Compound & Case & Method & Remark & Result \\
\hline
bridged organosilica glass (SiCOH) with 25% CH2 and 75% O bridges (simulated as Si32C16O48H32) & one Ne atom, at one cell's bottleneck, in a ring of 8 Si, 2 C and 6 O atoms, centred 1.51 Å from the nearest atom of the undisturbed glass, closest contact Ne to H 2.34 Å & rev-vdW-DF2 on r2SCAN+rVV10 geometries & not checked against measurements; the glass is a bond-switching model & gas permeation barrier, taken as the maximum insertion energy along the easiest path through the glass with respect to the free gas 0.33 eV; diffusion activation energy E_D (maximum along the most favourable pathway through the glass, measured from the most stable site) 0.41 eV \\
methyl-terminated OSG (SiCOH) with Me/Si ≈ 0.67 (Si27C18O45H54 cell) & one Cl2 molecule, at one cell's bottleneck, centred 1.74 Å from the nearest atom of the undisturbed glass, closest contact Cl to H 2.47 Å & PBE0-D3(BJ) on r2SCAN+rVV10 geometries & not checked against measurements; the glass is a bond-switching model; for the intact gas, which may also react with the glass; what the saddle joins is unconfirmed; a lower path may be missing; the top is approximate, as no saddle converged & gas permeation barrier, taken as the maximum insertion energy along the easiest path through the glass with respect to the free gas 0.38 eV; diffusion activation energy E_D (maximum along the most favourable pathway through the glass, measured from the most stable site) 0.79 eV \\
amorphous H12Si108 (a-Si:H, 10 at.% H) & one Ar atom, at one cell's bottleneck, in a ring of 12 Si atoms, centred 1.52 Å from the nearest atom of the undisturbed glass, closest contact Ar to H 2.39 Å & r2SCAN+rVV10 & not checked against measurements; a learned potential made the glass; bonds of the glass change & gas permeation barrier, taken as the maximum insertion energy along the easiest path through the glass with respect to the free gas 4.48 eV; diffusion activation energy E_D (maximum along the most favourable pathway through the glass, measured from the most stable site) 4.61 eV; ZPVE contribution to the permeation energy barrier 0.02 eV \\
a-SiN:H with 20 at.% H (Si44N62H26 model) & one H2 molecule & r2SCAN+rVV10 & not checked against measurements; the glass is a bond-switching model & permeation energy barrier ΔE_perm (top of the easiest pathway through the glass, with the free gas as zero), median value for 5 cells 0.92 eV; ZPE-corrected permeation barrier (highest point on the lowest-barrier path through the glass, relative to the free gas, median of 5 cells) 1.08 eV; median migration energy E_m of 5 model cells (deepest site to the peak of the lowest-barrier path across the glass) 0.90 eV; diffusion barrier including zero-point energy, from the lowest-energy site to the top of the easiest path through the glass (median over 5 cells) 0.96 eV \\
non-crystalline SiCN hydrogenated to 39 at.% H (cell formula Si36N22C28H54) & one Xe atom, at one cell's bottleneck, in a ring of 13 Si, 10 C and 3 N atoms, centred 1.63 Å from the nearest atom of the undisturbed glass, closest contact Xe to H 2.60 Å & r2SCAN on r2SCAN+rVV10 geometries & not checked against measurements; the glass is a bond-switching model & gas permeation barrier, taken as the maximum insertion energy along the easiest path through the glass with respect to the free gas 1.80 eV; diffusion activation energy E_D (maximum along the most favourable pathway through the glass, measured from the most stable site) 1.69 eV \\
amorphous SiO2 & one H2O molecule, at one cell's bottleneck, centred 1.96 Å from the nearest atom of the undisturbed glass, closest contact O to Si 2.01 Å & r2SCAN+rVV10 & this method missed its lab check on average over such films; a learned potential made the glass; what the saddle joins is unconfirmed; the barrier is only a lower bound for its path & gas permeation barrier, taken as the maximum insertion energy along the easiest path through the glass with respect to the free gas 0.14 eV; diffusion activation energy E_D (maximum along the most favourable pathway through the glass, measured from the most stable site) 0.63 eV; ZPVE contribution to the permeation energy barrier 0.13 eV \\
hydrogenated amorphous silicon carbonitride (SiCN:H) with 21% H (modelled as Si46N32C26H28) & one Xe atom, at one cell's bottleneck, in a ring of 6 Si, 3 C and 3 N atoms, centred 1 Å from the nearest atom of the undisturbed glass, closest contact Xe to H 2.07 Å & rev-vdW-DF2 on r2SCAN+rVV10 geometries & not checked against measurements; the glass is a bond-switching model & gas permeation barrier, taken as the maximum insertion energy along the easiest path through the glass with respect to the free gas 7.27 eV; diffusion activation energy E_D (maximum along the most favourable pathway through the glass, measured from the most stable site) 6.93 eV \\
a-SiC:H with 42 at.% H (modeled as Si40C44H60) & one Ar atom, at one cell's bottleneck, centred 0.98 Å from the nearest atom of the undisturbed glass, closest contact Ar to H 2.23 Å & rev-vdW-DF2 on r2SCAN+rVV10 geometries & not checked against measurements; the glass is a bond-switching model; the top is approximate, as no saddle converged & gas permeation barrier, taken as the maximum insertion energy along the easiest path through the glass with respect to the free gas 2.53 eV; diffusion activation energy E_D (maximum along the most favourable pathway through the glass, measured from the most stable site) 2.45 eV \\
Si4O5N2 with an amorphous structure & one NO molecule, at one cell's bottleneck, in a ring of 7 Si, 3 N and 4 O atoms, centred 2.13 Å from the nearest atom of the undisturbed glass, closest contact N to O 2.39 Å & PBE0-D3(BJ) on r2SCAN+rVV10 geometries & not checked against measurements; a learned potential made the glass; the search can miss sites where the gas takes an electron or reacts & gas permeation barrier, taken as the maximum insertion energy along the easiest path through the glass with respect to the free gas 1.83 eV; diffusion activation energy E_D (maximum along the most favourable pathway through the glass, measured from the most stable site) 2.00 eV \\
methylated silica glass (SiCOH) with equal numbers of methyl groups and Si atoms (simulation cell Si22C22O33H66) & one CO molecule, at one cell's bottleneck, centred 1.36 Å from the nearest atom of the undisturbed glass, closest contact C to H 2.55 Å & r2SCAN on r2SCAN+rVV10 geometries & not checked against measurements; the glass is a bond-switching model; a lower path may be missing; the top is approximate, as no saddle converged & gas permeation barrier, taken as the maximum insertion energy along the easiest path through the glass with respect to the free gas 0.34 eV; diffusion activation energy E_D (maximum along the most favourable pathway through the glass, measured from the most stable site) 0.37 eV \\
C96H54 model of a-C:H at 36 at% H & one H2 molecule, at one cell's bottleneck, in a ring of 21 C atoms, centred 1.46 Å from the nearest atom of the undisturbed glass, closest contact H to H 1.82 Å & PBE0-D3(BJ) on r2SCAN+rVV10 geometries & the same calculation in r2SCAN+rVV10 missed its lab check on average over such films; the glass is a bond-switching model & gas permeation barrier, taken as the maximum insertion energy along the easiest path through the glass with respect to the free gas 0.53 eV; diffusion activation energy E_D (maximum along the most favourable pathway through the glass, measured from the most stable site) 0.71 eV \\
amorphous Al2O3 & one H2 molecule, at one cell's bottleneck, in a ring of 6 Al and 6 O atoms, centred 1.62 Å from the nearest atom of the undisturbed glass, closest contact H to Al 1.91 Å & r2SCAN+rVV10 & not checked against measurements; a learned potential made the glass & gas permeation barrier, taken as the maximum insertion energy along the easiest path through the glass with respect to the free gas 2.64 eV; diffusion activation energy E_D (maximum along the most favourable pathway through the glass, measured from the most stable site) 2.64 eV; ZPVE contribution to the permeation energy barrier 0.23 eV \\
TiO2 with an amorphous structure & one He atom & PBE0-D3(BJ) on r2SCAN+rVV10 geometries & not checked against measurements; a learned potential made the glass; in some cells what the saddle joins is unconfirmed, or the barrier is only a lower bound for its path & permeation energy barrier ΔE_perm (top of the easiest pathway through the glass, with the free gas as zero), median value for 5 cells 1.28 eV; median migration energy E_m of 5 model cells (deepest site to the peak of the lowest-barrier path across the glass) 1.15 eV \\
Si28B6P4O75 model of BPSG with three B and two P for every 14 Si & one NO molecule & r2SCAN+rVV10 & not checked against measurements; the glass is a bond-switching model; the search can miss sites where the gas takes an electron or reacts & permeation energy barrier ΔE_perm (top of the easiest pathway through the glass, with the free gas as zero), median value for 5 cells 0.48 eV; ZPE-corrected permeation barrier (highest point on the lowest-barrier path through the glass, relative to the free gas, median of 5 cells) 0.52 eV; median migration energy E_m of 5 model cells (deepest site to the peak of the lowest-barrier path across the glass) 0.82 eV; diffusion barrier including zero-point energy, from the lowest-energy site to the top of the easiest path through the glass (median over 5 cells) 0.83 eV \\
InGaZnO4 with an amorphous structure & one H2 molecule, at one cell's bottleneck, in a ring of 2 Ga, 1 In, 2 Zn and 5 O atoms, centred 1.55 Å from the nearest atom of the undisturbed glass, closest contact H to O 1.86 Å & r2SCAN on r2SCAN+rVV10 geometries & not checked against measurements; a learned potential made the glass; bonds of the glass change; for the intact gas, which may also react with the glass & gas permeation barrier, taken as the maximum insertion energy along the easiest path through the glass with respect to the free gas 1.87 eV \\
hydrogen-free a-SiOC containing 9 at.% carbon (Si42C10O64 cell) & one H2O molecule, at one cell's bottleneck, in a ring of 9 Si and 9 O atoms, centred 2.36 Å from the nearest atom of the undisturbed glass, closest contact H to O 1.71 Å & r2SCAN+rVV10 & not checked against measurements; the glass is a bond-switching model; for the intact gas, which may also react with the glass & gas permeation barrier, taken as the maximum insertion energy along the easiest path through the glass with respect to the free gas -0.01 eV; diffusion activation energy E_D (maximum along the most favourable pathway through the glass, measured from the most stable site) 0.84 eV; ZPVE contribution to the permeation energy barrier 0.10 eV \\
amorphous sp²-bonded BN & one NH3 molecule, at one cell's bottleneck, in a ring of 8 B and 8 N atoms, centred 1.71 Å from the nearest atom of the undisturbed glass, closest contact H to B 1.95 Å & r2SCAN+rVV10 & not checked against measurements; the glass is a bond-switching model; for the intact gas, which may also react with the glass; a lower path may be missing & gas permeation barrier, taken as the maximum insertion energy along the easiest path through the glass with respect to the free gas 2.38 eV; diffusion activation energy E_D (maximum along the most favourable pathway through the glass, measured from the most stable site) 5.26 eV; ZPVE contribution to the permeation energy barrier 0.16 eV \\
Si3N4 with an amorphous structure & one Ar atom, at one cell's bottleneck, in a ring of 6 Si and 6 N atoms, centred 1.08 Å from the nearest atom of the undisturbed glass, closest contact Ar to Si 2.13 Å & rev-vdW-DF2 on r2SCAN+rVV10 geometries & not checked against measurements; a learned potential made the glass; bonds of the glass change & gas permeation barrier, taken as the maximum insertion energy along the easiest path through the glass with respect to the free gas 6.99 eV; diffusion activation energy E_D (maximum along the most favourable pathway through the glass, measured from the most stable site) 5.98 eV \\
amorphous SiO2 with one OH group to six Si (modelled as Si36O75H6) & one N2 molecule, at one cell's bottleneck, centred 2.33 Å from the nearest atom of the undisturbed glass, closest contact N to O 2.66 Å & r2SCAN on r2SCAN+rVV10 geometries & not checked against measurements; the glass is a bond-switching model & gas permeation barrier, taken as the maximum insertion energy along the easiest path through the glass with respect to the free gas 0.55 eV; diffusion activation energy E_D (maximum along the most favourable pathway through the glass, measured from the most stable site) 0.64 eV \\
PSG with a 1:8 P:Si atomic ratio (modeled as Si32P4O74) & one Ne atom, at one cell's bottleneck, in a ring of 6 Si and 6 O atoms, centred 2.25 Å from the nearest atom of the undisturbed glass, closest contact Ne to O 2.46 Å & rev-vdW-DF2 on r2SCAN+rVV10 geometries & not checked against measurements; the glass is a bond-switching model; the top is approximate, as no saddle converged & gas permeation barrier, taken as the maximum insertion energy along the easiest path through the glass with respect to the free gas 0.65 eV; diffusion activation energy E_D (maximum along the most favourable pathway through the glass, measured from the most stable site) 0.74 eV \\
Ta2O5 with an amorphous structure & one H2O molecule, at one cell's bottleneck, in a ring of 6 Ta and 6 O atoms, centred 0.98 Å from the nearest atom of the undisturbed glass, closest contact H to O 1.75 Å & r2SCAN+rVV10 & not checked against measurements; a learned potential made the glass; bonds of the glass change; for the intact gas, which may also react with the glass; a lower path may be missing; the top is approximate, as no saddle converged & gas permeation barrier, taken as the maximum insertion energy along the easiest path through the glass with respect to the free gas 0.55 eV; diffusion activation energy E_D (maximum along the most favourable pathway through the glass, measured from the most stable site) 1.52 eV; ZPVE contribution to the permeation energy barrier 0.12 eV \\
borosilicate glass with four B to 15 Si (modelled as Si30B8O72) & one Ar atom, at one cell's bottleneck, in a ring of 7 Si, 1 B and 8 O atoms, centred 1.94 Å from the nearest atom of the undisturbed glass, closest contact Ar to O 2.65 Å & r2SCAN on r2SCAN+rVV10 geometries & not checked against measurements; the glass is a bond-switching model & gas permeation barrier, taken as the maximum insertion energy along the easiest path through the glass with respect to the free gas 1.56 eV; diffusion activation energy E_D (maximum along the most favourable pathway through the glass, measured from the most stable site) 1.62 eV \\
amorphous SiBCN with 8% H (modelled as Si28B24N54C8H10) & one CH4 molecule, at one cell's bottleneck, in a ring of 5 Si, 3 B, 2 C and 6 N atoms, centred 1.58 Å from the nearest atom of the undisturbed glass, closest contact H to B 1.81 Å & r2SCAN+rVV10 & not checked against measurements; the glass is a bond-switching model; for the intact gas, which may also react with the glass & gas permeation barrier, taken as the maximum insertion energy along the easiest path through the glass with respect to the free gas 1.66 eV; diffusion activation energy E_D (maximum along the most favourable pathway through the glass, measured from the most stable site) 2.06 eV; ZPVE contribution to the permeation energy barrier 0.13 eV \\
organosilicate glass (SiCOH) with one methyl group to three Si (modelled as Si30C10O55H30) & one HCl molecule, at one cell's bottleneck, centred 1.48 Å from the nearest atom of the undisturbed glass, closest contact H to H 1.78 Å & r2SCAN on r2SCAN+rVV10 geometries & not checked against measurements; the glass is a bond-switching model; the top is approximate, as no saddle converged & gas permeation barrier, taken as the maximum insertion energy along the easiest path through the glass with respect to the free gas 0.17 eV; diffusion activation energy E_D (maximum along the most favourable pathway through the glass, measured from the most stable site) 0.42 eV \\